1. amorphous Ga-Zn-O with Ga:Zn = 5:1, Ga atom (with a share of the trapped electrons; neighbours O at 1.89, 1.98 and 2.05 Å; nearest metal Ga at 2.48 Å; 1.66 Å from the defect) at an O vacancy holding one H (charge -1; as H on metal; the missing O was bonded to 3 Ga; nearest metals Ga at 1.5 Å, Ga at 1.7 Å, Ga at 2.1 Å, Ga at 3.2 Å and Ga at 3.4 Å): r²SCAN (remark: not checked against measurements; a learned potential made the glass; metals trap two of the electrons, and in HSE06 such forms are almost never as stable as charge +1; without the cell's charged background, about 0.2 eV higher per unit of positive charge; with the core hole its sign may differ) Ga 1s binding energy shift without final-state effects, relative to the Ga average in the defect-free film -0.20 eV, defect-induced initial-state shift in the Ga 1s binding energy of the same atom -0.18 eV
2. amorphous In-Ga-Zn-O (In:Ga:Zn = 2:1:2), Ga atom (bonded to 5 O; 3.28 Å from the defect) at an O vacancy (charge +2; the missing O was bonded to 1 In and 2 Ga; nearest metals Ga at 2.6 Å, In at 2.7 Å, Ga at 2.8 Å, Zn at 3.3 Å and Ga at 3.3 Å): r²SCAN (remark: not checked against measurements; a learned potential made the glass; without the cell's charged background, about 0.2 eV higher per unit of positive charge; with the core hole its sign may differ) Ga 1s binding energy shift without final-state effects, relative to the Ga average in the defect-free film -0.23 eV, defect-induced initial-state shift in the Ga 1s binding energy of the same atom 0.09 eV
3. amorphous In-Ga-Zn-O (In:Ga:Zn = 1:3:6), Ga atom (bonded to 4 O; 3.14 Å from the defect) at interstitial H (charge -1; as a hydroxyl; nearest metals Ga at 2.4 Å, Zn at 2.6 Å, In at 2.7 Å, In at 2.7 Å and Zn at 3.0 Å): r²SCAN (remark: not checked against measurements; a learned potential made the glass; metals trap two of the electrons, and in HSE06 such forms are almost never as stable as charge +1; without the cell's charged background, about 0.2 eV higher per unit of positive charge; with the core hole its sign may differ) Ga 1s binding energy shift without final-state effects, relative to the Ga average in the defect-free film 0.50 eV, defect-induced initial-state shift in the Ga 1s binding energy of the same atom 0.22 eV
4. amorphous In-Ga-Zn oxide (In:Ga:Zn = 4:1:1), Ga atom (bonded to 4 O; to 5 O without the defect; 2.38 Å from the defect) at an O vacancy holding two H (charge +2; as one H on metal and a hydroxyl; the missing O was bonded to 3 In and 1 Ga; nearest metals In at 2.2 Å, In at 2.2 Å, In at 2.3 Å, Ga at 2.4 Å and In at 3.1 Å): r²SCAN (remark: not checked against measurements; a learned potential made the glass; without the cell's charged background, about 0.2 eV higher per unit of positive charge; with the core hole its sign may differ) Ga 1s binding energy shift without final-state effects, relative to the Ga average in the defect-free film 0.20 eV, defect-induced initial-state shift in the Ga 1s binding energy of the same atom 0.29 eV
5. amorphous In-Ga-Zn-O (In:Ga:Zn = 3:1:1), Ga atom (bonded to 4 O; 2.37 Å from the defect) at interstitial H (charge -1; as a hydroxyl; nearest metals Ga at 2.4 Å, Zn at 2.7 Å, Ga at 2.8 Å, Zn at 2.8 Å and Zn at 3.0 Å): r²SCAN (remark: not checked against measurements; a learned potential made the glass; it may ionize in a larger cell; metals trap two of the electrons, and in HSE06 such forms are almost never as stable as charge +1; includes a lasting rearrangement of the glass; without the cell's charged background, about 0.2 eV higher per unit of positive charge; with the core hole its sign may differ) Ga 1s binding energy shift without final-state effects, relative to the Ga average in the defect-free film 0.03 eV, defect-induced initial-state shift in the Ga 1s binding energy of the same atom 0.05 eV
6. melt-quenched amorphous InGaZnO4 (quench rate 270 K/ps), Ga atom (bonded to 4 O; 3.47 Å from the defect) at an O vacancy holding one H (charge +1; as H on metal; the missing O was bonded to 1 In, 1 Ga and 2 Zn; nearest metals Ga at 1.9 Å, Zn at 2.0 Å, In at 2.1 Å, Zn at 2.6 Å and Ga at 3.5 Å): r²SCAN (remark: not checked against measurements; a learned potential made the glass; without the cell's charged background, about 0.2 eV higher per unit of positive charge; with the core hole its sign may differ) Ga 1s binding energy shift without final-state effects, relative to the Ga average in the defect-free film 0.01 eV, defect-induced initial-state shift in the Ga 1s binding energy of the same atom 0.14 eV
7. amorphous Ga-Zn-O with Ga:Zn = 1:5, Ga atom (bonded to 4 O; 2.95 Å from the defect) at an O vacancy holding two H (charge 0; as two H on metals; the missing O was bonded to 2 Ga and 1 Zn; nearest metals Ga at 1.7 Å, Zn at 1.9 Å, Ga at 2.9 Å, Zn at 3.4 Å and Zn at 3.6 Å): r²SCAN (remark: not checked against measurements; a learned potential made the glass; includes a lasting rearrangement of the glass; with the core hole its sign may differ) Ga 1s binding energy shift without final-state effects, relative to the Ga average in the defect-free film -0.20 eV, defect-induced initial-state shift in the Ga 1s binding energy of the same atom -0.23 eV
8. amorphous In-Ga-Zn-O (In:Ga:Zn = 1:1:2), Ga atom (bonded to 4 O; 3.46 Å from the defect) at an O vacancy (charge +2; the missing O was bonded to 2 In and 2 Zn; nearest metals In at 2.0 Å, Zn at 2.4 Å, In at 2.5 Å, Zn at 3.2 Å and Zn at 3.3 Å): r²SCAN (remark: not checked against measurements; a learned potential made the glass; includes a lasting rearrangement of the glass; without the cell's charged background, about 0.2 eV higher per unit of positive charge; with the core hole its sign may differ) Ga 1s binding energy shift without final-state effects, relative to the Ga average in the defect-free film 0.01 eV, defect-induced initial-state shift in the Ga 1s binding energy of the same atom 0.37 eV
9. amorphous In-Ga-O with In:Ga = 1:2, Ga atom (bonded to 5 O; to 6 O without the defect; 2.24 Å from the defect) at an O vacancy holding one H (charge +1; as H on metal; the missing O was bonded to 4 Ga; nearest metals Ga at 1.8 Å, Ga at 2.0 Å, Ga at 2.2 Å, Ga at 2.2 Å and Ga at 3.3 Å): r²SCAN (remark: not checked against measurements; a learned potential made the glass; without the cell's charged background, about 0.2 eV higher per unit of positive charge; with the core hole its sign may differ) Ga 1s binding energy shift without final-state effects, relative to the Ga average in the defect-free film 0.29 eV, defect-induced initial-state shift in the Ga 1s binding energy of the same atom 0.41 eV
10. am-Ga2O3, Ga atom (bonded to 5 O; 3.71 Å from the defect) at an O vacancy (charge 0; the missing O was bonded to 3 Ga; nearest metals Ga at 1.5 Å, Ga at 1.6 Å, Ga at 2.5 Å, Ga at 3.3 Å and Ga at 3.3 Å): r²SCAN (remark: not checked against measurements; a learned potential made the glass; with the core hole its sign may differ) Ga 1s binding energy shift without final-state effects, relative to the Ga average in the defect-free film 0.18 eV, defect-induced initial-state shift in the Ga 1s binding energy of the same atom 0.09 eV
11. amorphous In-Ga-Zn-O (In:Ga:Zn = 2:1:1), Ga atom (bonded to 4 O; 3.41 Å from the defect) at an O vacancy holding two H (charge 0; as two H on metals; the missing O was bonded to 1 In, 1 Ga and 2 Zn; nearest metals In at 1.9 Å, Ga at 2.0 Å, Zn at 2.1 Å, Zn at 2.2 Å and Zn at 3.6 Å): r²SCAN (remark: not checked against measurements; a learned potential made the glass; with the core hole its sign may differ) Ga 1s binding energy shift without final-state effects, relative to the Ga average in the defect-free film 0.23 eV, defect-induced initial-state shift in the Ga 1s binding energy of the same atom -0.01 eV
12. amorphous In-Ga-Zn oxide (In:Ga:Zn = 2:2:1), Ga atom (bonded to 5 O; 3.83 Å from the defect) at interstitial H (charge +1; as a hydroxyl; nearest metals Ga at 2.3 Å, Ga at 2.4 Å, Ga at 2.6 Å, Zn at 2.7 Å and In at 2.7 Å): r²SCAN (remark: not checked against measurements; a learned potential made the glass; without the cell's charged background, about 0.2 eV higher per unit of positive charge; with the core hole its sign may differ) Ga 1s binding energy shift without final-state effects, relative to the Ga average in the defect-free film -0.11 eV, defect-induced initial-state shift in the Ga 1s binding energy of the same atom 0.02 eV
13. amorphous In-Ga-Zn-O (In:Ga:Zn = 1:3:2), Ga atom (bonded to 5 O; 3.12 Å from the defect) at interstitial H (charge +1; as a hydroxyl; nearest metals Zn at 2.4 Å, In at 2.5 Å, In at 2.8 Å, Ga at 2.9 Å and Zn at 2.9 Å): r²SCAN (remark: not checked against measurements; a learned potential made the glass; without the cell's charged background, about 0.2 eV higher per unit of positive charge; with the core hole its sign may differ) Ga 1s binding energy shift without final-state effects, relative to the Ga average in the defect-free film -0.06 eV, defect-induced initial-state shift in the Ga 1s binding energy of the same atom 0.01 eV
14. amorphous In-Ga-O with In:Ga = 1:5, Ga atom (bonded to 5 O; 3.95 Å from the defect) at interstitial H (charge -1; as a hydroxyl; nearest metals Ga at 2.6 Å, Ga at 2.6 Å, Ga at 2.7 Å, Ga at 2.8 Å and Ga at 2.8 Å): r²SCAN (remark: not checked against measurements; a learned potential made the glass; metals trap two of the electrons, and in HSE06 such forms are almost never as stable as charge +1; includes a lasting rearrangement of the glass; without the cell's charged background, about 0.2 eV higher per unit of positive charge; with the core hole its sign may differ) Ga 1s binding energy shift without final-state effects, relative to the Ga average in the defect-free film -0.06 eV, defect-induced initial-state shift in the Ga 1s binding energy of the same atom 0.02 eV
15. amorphous In-Ga-O with In:Ga = 3:1, Ga atom (bonded to 4 O; 2.88 Å from the defect) at interstitial H (charge -1; as a hydroxyl; nearest metals In at 2.4 Å, In at 2.5 Å, In at 2.6 Å, Ga at 2.9 Å and In at 2.9 Å): r²SCAN (remark: not checked against measurements; a learned potential made the glass; it may ionize in a larger cell; metals trap two of the electrons, and in HSE06 such forms are almost never as stable as charge +1; without the cell's charged background, about 0.2 eV higher per unit of positive charge; with the core hole its sign may differ) Ga 1s binding energy shift without final-state effects, relative to the Ga average in the defect-free film 0.13 eV, defect-induced initial-state shift in the Ga 1s binding energy of the same atom 0.21 eV
16. amorphous In-Ga-O with In:Ga = 1:1, Ga atom (neighbours O at 1.82, 1.83, 1.84 and 1.89 Å; nearest metal Ga at 2.99 Å), non-defective cell, melt-quench realization 1: r²SCAN (remark: not checked against measurements; a learned potential made the glass) Ga 1s binding energy shift without final-state effects, relative to the Ga average in the defect-free film -0.01 eV
17. amorphous In-Ga-Zn-O (In:Ga:Zn = 3:1:2), Ga atom (bonded to 4 O; to 5 O without the defect; 2.33 Å from the defect) at an O vacancy holding one H (charge +1; as H on metal; the missing O was bonded to 2 In, 1 Ga and 1 Zn; nearest metals Zn at 2.0 Å, In at 2.1 Å, Ga at 2.3 Å, In at 2.5 Å and Zn at 3.2 Å): r²SCAN (remark: not checked against measurements; a learned potential made the glass; without the cell's charged background, about 0.2 eV higher per unit of positive charge; with the core hole its sign may differ) Ga 1s binding energy shift without final-state effects, relative to the Ga average in the defect-free film 0.11 eV, defect-induced initial-state shift in the Ga 1s binding energy of the same atom 0.40 eV
18. amorphous In-Ga-Zn-O (In:Ga:Zn = 1:4:1), Ga atom (with a share of the trapped electrons; neighbours O at 1.82, 1.88 and 1.91 Å; nearest metal Ga at 2.63 Å; 1.57 Å from the defect) at an O vacancy (charge 0; the missing O was bonded to 1 In and 2 Ga; nearest metals Ga at 1.6 Å, Ga at 1.7 Å, In at 2.0 Å, Ga at 3.0 Å and Ga at 3.3 Å): r²SCAN (remark: not checked against measurements; a learned potential made the glass; with the core hole its sign may differ) Ga 1s binding energy shift without final-state effects, relative to the Ga average in the defect-free film 0.42 eV, defect-induced initial-state shift in the Ga 1s binding energy of the same atom 0.21 eV
19. amorphous In-Ga-Zn-O (In:Ga:Zn = 2:3:1), Ga atom (bonded to 5 O; 3.41 Å from the defect) at interstitial H (charge +1; as a hydroxyl; nearest metals Ga at 2.4 Å, Ga at 2.7 Å, In at 2.7 Å, Zn at 2.8 Å and Ga at 2.9 Å): r²SCAN (remark: not checked against measurements; a learned potential made the glass; without the cell's charged background, about 0.2 eV higher per unit of positive charge; with the core hole its sign may differ) Ga 1s binding energy shift without final-state effects, relative to the Ga average in the defect-free film -0.20 eV, defect-induced initial-state shift in the Ga 1s binding energy of the same atom 0.12 eV
20. amorphous In-Ga-Zn-O (In:Ga:Zn = 4:2:3), Ga atom (bonded to 4 O; 3.75 Å from the defect) at an O vacancy holding one H (charge -1; as H on metal; the missing O was bonded to 2 In and 2 Zn; nearest metals In at 2.1 Å, Zn at 2.2 Å, Zn at 2.3 Å, In at 2.4 Å and In at 2.8 Å): r²SCAN (remark: not checked against measurements; a learned potential made the glass; it may ionize in a larger cell; metals trap two of the electrons, and in HSE06 such forms are almost never as stable as charge +1; without the cell's charged background, about 0.2 eV higher per unit of positive charge; with the core hole its sign may differ) Ga 1s binding energy shift without final-state effects, relative to the Ga average in the defect-free film -0.16 eV, defect-induced initial-state shift in the Ga 1s binding energy of the same atom -0.06 eV
21. amorphous In-Ga-Zn oxide (In:Ga:Zn = 3:2:1), Ga atom (bonded to 4 O; 3.65 Å from the defect) at an O vacancy holding two H (charge +2; as one H on metal and a hydroxyl; the missing O was bonded to 2 In, 1 Ga and 1 Zn; nearest metals Ga at 1.9 Å, Zn at 2.4 Å, In at 2.7 Å, In at 3.0 Å and In at 3.7 Å): r²SCAN (remark: not checked against measurements; a learned potential made the glass; without the cell's charged background, about 0.2 eV higher per unit of positive charge; with the core hole its sign may differ) Ga 1s binding energy shift without final-state effects, relative to the Ga average in the defect-free film -0.03 eV, defect-induced initial-state shift in the Ga 1s binding energy of the same atom 0.08 eV